First-principles data

InSnF5 in Immm
functional: SevenNet-0 (machine-learned potential)
remark: without LO-TO splitting
highest optical phonon frequency at Γ: 534 cm^-1

Zr2RuZn in P4/mmm
functional: HSE06
remark: without LO-TO splitting
highest optical phonon frequency at Γ: 238 cm^-1